Computed values

Formula & Symmetry & System & Theory & Remark & Result \\
\hline
MnCo$_{5}$ & P-62m & - & PET-OMat-S (machine-learned potential) & - & shear modulus (Hill average) 98.86 GPa; Young's modulus (Hill average) 220.2 GPa; elastic constant C11 248.9 GPa; elastic constant C12 49.05 GPa; elastic constant C13 8.06 GPa; elastic constant C33 231.0 GPa \\
VRu & Cmmm & - & GGA-PBEsol & - & lowest optical phonon at the zone centre (negative if imaginary) 99.19 cm⁻¹ \\
NbRh$_{7}$ & Fm-3m & - & GGA-PBEsol & - & volume 13.9 Å³ per atom \\
LaAg$_{4}$Si$_{2}$ & I4/mmm & - & PET-OMat-S (machine-learned potential) & - & lowest optical phonon at the zone centre (negative if imaginary) -50.46 cm⁻¹ \\
SbNS$_{2}$F$_{6}$ & C2/m & - & r2SCAN+D3(BJ) & - & longest distance from F to its first shell of neighbours 1.897 Å \\
AuSnSb & P3m1 & at 6 GPa & GGA-PBEsol & - & lowest optical phonon at the zone centre (negative if imaginary) 113.1 cm⁻¹ \\
ordered Al$_{0.25}$In$_{0.75}$P$_{0.75}$Sb$_{0.25}$ & Pm & - & GGA-PBEsol & - & volume 26.0 Å³ per atom \\
YAg$_{2}$GaS$_{4}$ & I-4 & - & GGA-PBEsol & - & formation energy -0.85 eV per atom \\
TaNb6Au & Pm-3 & - & BLYP & doubtful: the average over energy may be far from the value at the Fermi level itself, and can even change the other way & density of states within about 0.2 eV of the Fermi level 1.435 states/eV per atom \\
CCl2F2 & Fdd2 & - & rVV10 & - & volume 18.9 Å³ per atom \\
Mo$_{3}$Co & Pm-3n & on the lattice of Mo3Al & LDA+SOC & - & magnetic moment 0.30 μB per atom \\
Hf$_{2}$PtS$_{4}$Se$_{2}$ & P3m1 & - & HSE06+D3(BJ) & - & theoretical smallest direct gap 1.970 eV \\